DFT results

Compound  System  Method  Remark  Gibbs energy barrier at 25 °C (largest rise from the reactants or any minimum reached first) [kJ/mol]  Log10 of the Eyring rate per bond in s⁻¹ (25 °C, 1 mol/L of etchant)
the aqueous cleavage of the Si-Si bond of SiF3-SiH3 (a cluster model of silicon) by HF2⁻  3 further explicit waters, etchant at 1 mol/L, associative path  LC-ωPBE-D3(BJ)/SMD//B3LYP-D4  this method missed its lab check  74.2  -0.2